Simulation summary

We ran PBEsol on Pt2FePd5 [I4/mmm] (remark: doubtful) and found that its energy of mixing from PtPd3 and PtFe3 in the Pm-3m structure is -40.39 meV/atom.
We ran mBEEF on tetragonal PtFe2Pd [P4/mmm, no. 123] (remark: doubtful: the cell and its end members may not have kept one structure) and found that its energy of mixing from PtPd3 and PtFe3 in the Pm-3m structure is -166.1 meV/atom.
We ran PBEsol on tetragonal Pt2Fe5Pd [I4/mmm, no. 139] and found that its energy of mixing from PtPd3 and PtFe3 in the Pm-3m structure is -31.79 meV/atom, its Poisson's ratio (Hill average) is 0.319, its longitudinal speed of sound in a polycrystal is 4.935 km/s, its transverse speed of sound in a polycrystal is 2.543 km/s and its elastic Debye temperature is 361.5 K.